Sc2ZrCo9 in R-3m, (10-14) surface by r2SCAN => vacuum work function 3.50 eV
Ti<sub>4</sub>N in C2/m by r2SCAN => volumetric mass density 4.71 g/cc, signed distance to the hull of all other phases (positive above) 14 meV/atom, cohesive energy (E<sub>coh</sub>) 5.57 eV atom⁻¹, DOS at E<sub>F</sub> 0.48 per eV per atom
CaZnTeS in R3m by HSE06 => computed band gap E<sub>g</sub> 2.57 eV
Ho<sub>5</sub>SiSe<sub>5</sub> in C2/m by r2SCAN => shear modulus μ 46 GPa, tensile modulus 112 GPa
Cd2ZnTe3 in Imm2, temperature: 300, grain: 50 by r2SCAN => κ<sub>ph</sub> ∥ c (300 K, BTE, r2SCAN) 4.92 W m-1 K-1, κ<sub>L</sub>/κ<sub>L</sub>,bulk for a grain size of 50 nm (r2SCAN, 300 K) 37.4 %
Zr<sub>2</sub>Se<sub>2</sub>S in C2/m by r2SCAN, from the optical spectrum => free-carrier plasma energy 3.83 eV
Bi<sub>14</sub>WO<sub>24</sub> in P1 by HSE06 => net magnetization 0.00 Bohr magnetons per atom
Mg<sub>3</sub>MoN<sub>4</sub> in Pmn2<sub>1</sub> by Boltzmann equation in r2SCAN => relative coherence contribution to the lattice thermal conductivity at 300 K (BTE, r2SCAN) 0.68 %, κ<sub>ph</sub> anisotropy ratio (max/min, 300 K, r2SCAN-BTE) 1.27, r2SCAN BTE phonon thermal conductivity κ<sub>ph</sub> in the direction of poorest heat conduction at 300 K 34.04 W m-1 K-1, mean relative spectral width of the phonon modes at 300 K from Boltzmann transport theory at the r²SCAN level 0.65 %, average lattice thermal conductivity at 300 K (r2SCAN) 39.5 W m-1 K-1
FeTaO4 in P2/c, (011) surface by r2SCAN => E<sub>surf</sub> 1.08 J/m²
Ti<sub>3</sub>Co<sub>3</sub>Ga in Cmcm by anisotropic Eliashberg theory in r2SCAN => anisotropic Migdal–Eliashberg critical temperature T<sub>c</sub> calculated with r²SCAN 0.8 K
PbZrO<sub>4</sub> in I4<sub>1</sub>/a by r2SCAN's bands fitted to HSE06's (with spin-orbit coupling) => electronic band gap used (HSE06 hybrid functional, spin-orbit effects included) 3.00 eV
Zn<sub>2</sub>Sn<sub>2</sub>SbP<sub>3</sub> in C2 by r2SCAN => static k value 14.6
Ru2Ge3 in P-4c2 by a fit to the RPA's screening (on r2SCAN's bands) => inverse screening radius 1.44 Å⁻¹
MgPt2Ge in Cmcm by r2SCAN+rVV10 => net magnetization 0.00 Bohr magnetons per atom
CuZn<sub>2</sub>GaTe<sub>4</sub> in I-42m by r2SCAN+rVV10 => phonon thermal conductivity κ<sub>ph</sub> in the direction where it is highest, from the Boltzmann equation with r2SCAN at 300 K 13.11 W m-1 K-1
KYTe<sub>2</sub> (10-14) in R-3m by r2SCAN+rVV10 => E<sub>surf</sub> 0.41 J/m²
TlTeS in P1 by r2SCAN+rVV10 => volumetric mass density 6.68 g/cc, signed distance to the hull of all other phases (positive above) 32 meV/atom, cohesive energy (E<sub>coh</sub>) 2.84 eV atom⁻¹
La<sub>2</sub>Pd<sub>2</sub>In in P4/mbm by anisotropic Eliashberg theory in r2SCAN => anisotropic Migdal–Eliashberg critical temperature T<sub>c</sub> calculated with r²SCAN 1.5 K
Ba<sub>2</sub>YInTe<sub>5</sub> in Cmc2<sub>1</sub>, gap: HSE06, wavelength: 750, thickness: 500 by r2SCAN => computed Kane parameter E<sub>p</sub> for the transition across the lowest direct bandgap 0.57 eV
Nd<sub>2</sub>Pd<sub>2</sub>O<sub>5</sub> in P4<sub>2</sub>/m by HSE06 => cell volume per atom 13.4 Å3/atom
Ca<sub>3</sub>MgSe<sub>4</sub> in P4/mmm by r2SCAN => cell volume per atom 24.8 Å3/atom
RhSbSe in P2<sub>1</sub>3 by r2SCAN => cell volume per atom 20.1 Å3/atom
K<sub>4</sub>BeAs<sub>2</sub> in R-3m by r2SCAN => phonon thermal conductivity κ<sub>ph</sub> in the direction where it is highest, from the Boltzmann equation with r2SCAN at 300 K 1.31 W m-1 K-1, lattice thermal conductivity enhancement on isotopic purification at 300 K (r2SCAN) 0.1 %
SrMg2Ga2N4 in P4/m by r2SCAN => cell volume per atom 12.8 Å3/atom
TaNbC<sub>2</sub> (101) in C2/m by r2SCAN => E<sub>surf</sub> 1.64 J/m²
FeZrCl<sub>6</sub> in P-31c by r2SCAN+U+rVV10 => computed E<sub>g</sub>^dir 2.76 eV
tin hexaselenohypodiphosphate (021) in P2<sub>1</sub>/c by r2SCAN+rVV10 => E<sub>surf</sub> 0.27 J/m²
HgCd<sub>4</sub>Te<sub>5</sub> in I-4, temperature: 300 by HSE06 => highest principal lattice thermal conductivity at 300 K from the Peierls–Boltzmann equation with the HSE06 hybrid functional 2.47 W m-1 K-1, average lattice thermal conductivity without isotope scattering at 300 K from the Boltzmann transport equation using HSE06 2.46 W m-1 K-1, HSE06-BTE ratio of four-phonon to total scattering for heat-conducting modes at T = 300 K 22.3 %, HSE06 BTE mean free path Λ<sub>50</sub> at 50% thermal conductivity accumulation at 300 K 156.5 nm, phonon thermal conductivity along a at 300 K from the BTE with HSE06 force constants 2.47 W m-1 K-1, lattice thermal conductivity along the b axis at 300 K from the Boltzmann transport equation with HSE06 2.47 W m-1 K-1
Cr<sub>3</sub>MnAl<sub>2</sub> in P4mm by r2SCAN+DMFT at 600 K with a fixed double counting (remark: with mostly assumed scattering) => electronic contribution to the thermal conductivity of the paramagnetic phase at 600 K (DMFT) 14.8 W m-1 K-1
NbSi in Cmcm, temperature: 300 by self-consistent phonons (a learned potential corrected by r2SCAN, on DFT's structure as the potential relaxed it when warm) => static frequency of the softest supercell mode at 300 K from SCPH with an r2SCAN-corrected MLIP 47 1/cm, lowest static phonon frequency among unit-cell-doubling modes at 300 K from SCPH using an r²SCAN-corrected interatomic potential 56 1/cm, static frequency of the lowest Γ-point optical phonon at 300 K from SCPH with an r2SCAN-corrected potential 187 1/cm, SCPH anharmonicity parameter σ at T = 300 K with quantum nuclear motion, using an interatomic potential corrected to the r2SCAN level 0.31, equilibrium volume at 300 K (SCPH, r2SCAN-corrected MLIP) 15.49 Å3/atom, vibrational contribution to the free energy at 300 K by SCPH with an interatomic potential corrected to the r2SCAN level 16.8 meV/atom
L1₁-ordered PtCu by r2SCAN+rVV10 => net magnetization 0.00 Bohr magnetons per atom
Mg<sub>3</sub>Se<sub>2</sub>S in Cmc2<sub>1</sub> by HSE06 (remark: without LO-TO splitting) => top zone-centre optical mode 333 1/cm